First-principles data

formula & symmetry & case & theory & remark & result \\
\hline
MgSb$_{2}$Se$_{4}$ & C2/m & p-type carriers & r²SCAN with spin–orbit coupling & The undoped crystal's own electrons and holes change the coefficient by 10 μV/K or more up to 10¹⁸ per cm³ at 900 K, and the second set's often at heavier doping and lower temperature too. Those values hang on the gap, and on giving electrons and holes the same relaxation time. r2SCAN usually makes a gap too narrow. HSE06 gives these bands a gap of 1.21 eV & highest power factor over relaxation time (with a coefficient of at least 100 microvolt per K, 300 K) 5.0 ×10¹⁰ W/(m K² s); highest power factor over relaxation time (with a coefficient of at least 100 microvolt per K, 600 K) 16 ×10¹⁰ W/(m K² s) \\
wurtzite ZnTe & - & - & r²SCAN+rVV10 & - & rms displacement along one axis at 298 K (Zn) 0.122 Å; rms displacement along one axis at 298 K (Te) 0.104 Å \\
LaGeSbO$_{6}$ & P312 & at 600 K & DFT-r2SCAN & - & frequency below which heat is carried in 100 nm grains (50%) 81 cm-1; frequency below which heat is carried in 100 nm grains (90%) 306 cm-1 \\
intermetallic Ti$_{5}$Ru$_{4}$Rh & P4/mmm & - & DFT-r2SCAN & - & plasma energy 3.9 eV; root mean square Fermi speed 0.46 ×10⁶ m/s; coupling weighted logarithmic mean phonon energy 19 meV; coupling weighted root mean square phonon energy 23 meV; lambda times mean square phonon energy 170 meV²; phonon energy below which half of lambda lies 20 meV \\